Calculated properties

Task: estimate the r²SCAN-D4//ωB97X-D3(BJ) result for the V(OH)$_{3}$⁺ + O + 2e⁻ channel in electron ionization of gaseous VO(OH)$_{3}$ (remark: not checked against measurements).
Answer: thermodynamic threshold (T = 0 K) 13.98 eV